Q: What does rev-vdW-DF2 give for solid Fe(C5H4Br)(C5H5) (C5H4Br has SMILES Brc1ccc[cH-]1) (P21/c molecular crystal with 8 formula units in the primitive unit cell)?
A: The density is 2.009 g/cm³ and the lattice constant along the unique axis is 11.576 Å.

Task: estimate the PBEsol on r²SCAN geometries result for Na migration by the vacancy mechanism in Ru2Al3 [I4/mmm] (on Al's site, paired with a vacancy of Al) (remark: the same calculation in r2SCAN missed its lab check; an upper bound).
Answer: activation energy of diffusion at a fixed vacancy concentration 0.96 eV

Task: estimate the PBEsol on HSE06 geometries result for Zn on Si's site next to interstitial Cr in diamond cubic Si [Fd-3m] (charge +1, spin 3/2, about C3v symmetry, nucleus: Si with 4 Si at 2.36 to 2.40 Å and 1 Cr at 2.87 Å, 2.87 Å from the atom with the most spin, mean of 3 alike) (remark: may be spin-contaminated).
Answer: net spin on the atom (in its Voronoi cell) 0.036 electrons

Task: estimate the r²SCAN+rVV10 on rev-vdW-DF2 geometries result for an ordered monolayer of the amine C4H11N (R-NH2 → RNH2*, R = butyl) on bare Pt(111) (remark: this kind of calculation missed its lab check).
Answer: packing density with the lowest energy per molecule (out of 3.75, 4.28 and 5) 3.75 molecules/nm²

Q: What does hybrid DFT (HSE06) give for tantalum in an interstitial position (Taᵢ) in 4H-SiC [P6₃mc] (4H polytype, charge +2, spin 1/2, about Cs symmetry, nucleus: C with 4 Si at 1.86 to 2.06 Å and 1 Ta at 2.19 Å, 2.19 Å from the atom with the most spin, mean of 2 alike)?
A: The principal ¹³C hyperfine value (smallest in size) is -4.48 MHz, the principal ¹³C hyperfine value (middle in size) is -5.04 MHz, the principal ¹³C hyperfine value (largest in size) is 11.1 MHz and the core-polarization part of the isotropic ¹³C hyperfine coupling is -5.80 MHz.

Q: What does DD-r²SCAN give for a nitrogen substitutional on oxygen (N(O)) in tetragonal GeO₂ (spin magnetic moments of 1 and 0 μB in charge states +2 and +1, respectively, metastable in charge state +2) (remark: one charge is never the lowest (negative U); such values missed their lab check)?
A: The effective phonon energy (charge +2, along the +2/+1 configuration coordinate) is 36 meV, the relaxation energy (charge +1, from the geometry of charge +2) is 2.26 eV, the Huang Rhys factor (charge +1, from the geometry of charge +2) is 41, the effective phonon energy (charge +1, along the +2/+1 configuration coordinate) is 52 meV and the emission width at 0 K (electron capture at charge +2) is 0.65 eV.

Q: What does DFT (r2SCAN) give for O diffusion along the Σ13 (431)[-111] symmetric tilt grain boundary in fcc Cu (remark: this method missed its lab check)?
A: The migration barrier of the interstitial O (along [-111]) is 0.46 eV and the migration barrier of the interstitial O (along [2-57]) is 0.87 eV.

Task: estimate the RPBE//rev-vdW-DF2 result for CH₃OH* → CH₃O* + H* on Rh(211) precovered with 9.4 CO/nm² (A = 1.07 nm²) (remark: the layer rearranges into a higher form than its reference, and a lower one may exist; any barrier to entering the layer is left out).
Answer: energy of the transition state relative to the gas-phase reactant 1.49 eV

Q: What does DFT (r2SCAN) give for a vanadium substitutional on silicon in RuSi [Pm-3m]?
A: The Bader charge of V is 1.23 e, the magnetic moment of V is 1.02 μB, the relaxation volume is 1.8 Å³, the shortest V-Ru distance is 2.54 Å and the shortest V-Si distance is 2.90 Å.

Q: What does ωB97M-V/SMD//B3LYP-D4 with no outer waters give for the aqueous conversion of [Y(C6H4O7)(H2O)5]⁻ (dodecahedral, singlet, ligand bound by 1 alcohol O and 2 carboxyl O) to [Y(C6H5O7)(OH)(H2O)3]⁻ (capped trigonal prismatic, singlet, ligand bound by 1 alcohol OH and 2 carboxyl O, protonated at coordinated alcohol O) (balanced by liquid water; ligand, in any protonation state: citrate) (remark: not checked against measurements)?
A: The standard Gibbs energy change at 25 °C is -1.9 kJ/mol.

Q: What does HISS give for a zinc substitutional on indium neighboring an indium vacancy (Zn(In)–V(In)) in c-In₂O₃ (In sites: CN = 6 to O, d_avg = 2.18 Å, and CN = 6 to O, d_avg = 2.19 Å, M = 2 μB (q = 0), 1 μB (q = -1))?
A: The mass-weighted displacement ΔQ between the charge states (0/-1) is 4.54 amu^½ Å and the largest displacement of an atom between the charge states (0/-1) is 0.57 Å.

Task: estimate the DFT (r2SCAN) result for a Zn atom (bonded to 4 O at 1.91 to 2.07 Å) in amorphous oxide of Ga and Zn in the atomic ratio 2:1 (pristine, quenched model 8) (remark: such values missed their lab check; a learned potential made the glass).
Answer: quadrupole coupling C_Q of ⁶⁷Zn -14.6 MHz and field-gradient asymmetry η 0.44

Task: estimate the r²SCAN+rVV10 result for the reaction H(g) → H(surface) on Ru(10-10) slab, initially bare, with H surface coverage of 8.7 atoms per square nanometre (cell area 0.92 nm²) (remark: this method missed its lab check; its electronic state is in doubt; r2SCAN+rVV10's magnetism here may be an artefact).
Answer: mean reaction energy (from zero up to this coverage) -2.99 eV

Q: What does r²SCAN ΔSCF on r²SCAN+rVV10 geometries give for an N atom (in a molecule with no bond to the surface; bonded to 2 H and C; accepting an H bond from N, donating 2 H bonds to N) of intact adsorbed (3-aminopropyl)triethoxysilane on β-Si₃N₄ (0001) with surface densities of 6.0 nm⁻² for NH₂ and 6.0 nm⁻² for NH (adsorption density 0.67 nm⁻²) (remark: not checked against measurements)?
A: The core-level N 1s binding-energy shift (relative to N bonded to 2 H and C in gaseous APTES) is -2.03 eV, the initial-state part of the N 1s shift (relative to N bonded to 2 H and C in gaseous APTES) is -0.56 eV and the final-state (screening) part of the N 1s shift (relative to N bonded to 2 H and C in gaseous APTES) is -1.47 eV.

Task: estimate the DFT (r2SCAN) result for Mn substituting for Ni at the NiAl(110)/Si-terminated 3C-SiC(111) coincidence interface (solute substitution for Ni at a distance of 1.2 Å from the interface plane, one solute per 1.16 nm², 10:14 surface-cell coincidence, 10.9° rotation, strain on SiC 1.4% and -0.6%) (remark: not checked against measurements; an idealized interface, with no sites tried inside the SiC).
Answer: segregation energy from a substitutional site in bulk NiAl (negative if bound) -0.60 eV

Q: What does PBEsol + Kubo-Greenwood give for a random distribution of silicon vacancies in TiSi [Pnma] (6% of Si sites or 3.1 defects per 100 total sites, initial magnetic moments parallel, no phonons, isotropic average) (remark: may be somewhat high, as the method gives the perfect crystal a resistivity too; the host has few or slow carriers, so it may be off severalfold; relaxed without spin)?
A: The residual resistivity of one spin channel alone (spin parallel to the starting moments) is 280 μΩ cm and the residual resistivity of one spin channel alone (spin antiparallel to the starting moments) is 280 μΩ cm.